## monoclinic Y₄Fe₄InGa (C2/m)
r²SCAN results
average distance between In and its 2 nearest neighbours: 2.807 Å
average distance between Ga and its 2 nearest neighbours: 2.741 Å